| compound | symmetry | system | functional | remark | result |
|---|---|---|---|---|---|
| Sr$_2$Au$_4$InGa$_3$ | P$\bar{4}$m2 | neutral gallium vacancy (V$_{\mathrm{Ga}}$) (4-fold site), supercell of 30 atoms | r2SCAN+SOC | - | density of states within about 0.4 eV of the Fermi energy 0.437 states/eV per atom |
| nickel monosilicide | Pmmn | cobalt-on-silicon substitution (Co$_{\mathrm{Si}}$), dopant: Co, 12.5% | r2SCAN meta-GGA | - | density of states within about 0.4 eV of the Fermi energy 0.298 states/eV per atom; spin polarization ratio near the Fermi energy -2.74 %; total spin moment m$_s$ of the cell 1.747 Bohr magnetons; highest spin moment of any atom 1.398 Bohr magnetons |
| C14 Laves phase ZrRe$_2$ | - | - | r2SCAN meta-GGA | - | density of states within about 0.4 eV of the Fermi energy 0.863 states/eV per atom |
| Au$_4$Zn$_3$In | P4/mmm | - | AM05 | - | density of states within about 0.4 eV of the Fermi energy 0.248 states/eV per atom |
| Ta$_2$W$_2$Se$_7$Te | Pm | neutral selenium interstitial (Se$_{\mathrm{i}}$), supercell of 24 atoms | rVV10 | - | density of states within about 0.4 eV of the Fermi energy 0.367 states/eV per atom |
| Ti$_6$CN$_2$O$_3$ | P$\bar{1}$ | neutral antisite carbon on the nitrogen sublattice (C$_{\mathrm{N}}$), supercell of 36 atoms | DFT (PBEsol) | doubtful: it relaxed to a cell whose proportions differ from the given one's by over 8% | density of states within about 0.4 eV of the Fermi energy 0.402 states/eV per atom |
| Pd2AuZn | P4/mmm | Cu substituting for Au, 1 in 8 | SG4 | - | density of states within about 0.4 eV of the Fermi energy 0.289 states/eV per atom |
| YAg$_9$Bi$_2$ | P$\bar{1}$ | neutral bismuth vacancy (V$_{\mathrm{Bi}}$), supercell of 36 atoms | vdW-DF2 | - | density of states within about 0.4 eV of the Fermi energy 0.427 states/eV per atom |
| ε-titanium monoxide | - | rhodium-on-titanium substitution (Rh$_{\mathrm{Ti}}$) (3-fold site), 1-in-18 replacement | GFN1-xTB (tight binding) | - | density of states within about 0.4 eV of the Fermi energy 1.309 states/eV per atom |
| SrMg3Cu | P21/m | neutral Cu vacancy, 60-atom cell | HSE06 hybrid DFT | - | density of states within about 0.4 eV of the Fermi energy 0.468 states/eV per atom |
| MgZnGa | P-6m2 | - | HSE06 hybrid DFT | - | density of states within about 0.4 eV of the Fermi energy 0.249 states/eV per atom |
| Au4AgCu2Sn5 | P3m1 | neutral Cu vacancy (next to 3 Ag, 2 Au and 3 Sn), 36-atom cell | DFT (PBEsol) | - | density of states within about 0.4 eV of the Fermi energy 0.392 states/eV per atom |
| TaWSSe$_3$ | P3m1 | - | r2SCAN+rVV10 | - | density of states within about 0.4 eV of the Fermi energy 0.340 states/eV per atom |
| NbVC | P3m1 | neutral antisite niobium on the vanadium sublattice (Nb$_{\mathrm{V}}$) (site 2 of 3), supercell of 36 atoms | DFT (PBEsol) | - | density of states within about 0.4 eV of the Fermi energy 0.614 states/eV per atom |
| Ti$_3$Bi | C2 | - | HSE06 hybrid DFT | - | density of states within about 0.4 eV of the Fermi energy 0.615 states/eV per atom |
| LaScP | I4/mmm | Y substituting for Sc, 1 in 10 | DFT (PBEsol) | - | density of states within about 0.4 eV of the Fermi energy 1.205 states/eV per atom |
| SrPd$_2$Ga$_3$ | P6/mmm | - | r2SCAN+SOC | - | density of states within about 0.4 eV of the Fermi energy 0.480 states/eV per atom |
| ordered LaIn$_{0.5}$Ga$_{0.5}$ | P4/mmm | - | HSE06 hybrid DFT | - | density of states within about 0.4 eV of the Fermi energy 0.418 states/eV per atom |
| Y$_2$Ir$_3$Zn | R$\bar{3}$m | neutral antisite iridium on the yttrium sublattice (Ir$_{\mathrm{Y}}$), supercell of 24 atoms | HSE06 hybrid DFT | - | density of states within about 0.4 eV of the Fermi energy 0.568 states/eV per atom |
| Hf$_2$V$_3$Rh | R$\bar{3}$m | - | DFT-LDA | - | density of states within about 0.4 eV of the Fermi energy 0.965 states/eV per atom |
| GdCu$_2$ | Fd$\bar{3}$m | - | PBEsol+SOC | - | density of states within about 0.4 eV of the Fermi energy 1.154 states/eV per atom; highest spin moment of any atom 6.824 Bohr magnetons; highest atom-resolved orbital moment m$_L$ in absolute value 0.070 Bohr magnetons |
| antiperovskite Yb$_3$SnO | Pm$\bar{3}$m | - | HSE06 hybrid DFT | - | density of states within about 0.4 eV of the Fermi energy 0.049 states/eV per atom |
| tetragonal Pt$_3$Al | P4/mbm | hafnium-on-aluminum substitution (Hf$_{\mathrm{Al}}$), 1-in-8 replacement | HSE06 hybrid DFT | - | density of states within about 0.4 eV of the Fermi energy 0.458 states/eV per atom |
| Sr$_3$TiFe$_2$O$_9$ | P$\bar{3}$m1 | neutral oxygen vacancy (V$_{\mathrm{O}}$) (next to 1 Fe and 1 Ti), supercell of 45 atoms | DFT (PBEsol) | - | density of states within about 0.4 eV of the Fermi energy 0.258 states/eV per atom; spin polarization ratio near the Fermi energy -33.78 %; total spin moment m$_s$ of the cell 20.01 Bohr magnetons; highest spin moment of any atom 2.814 Bohr magnetons |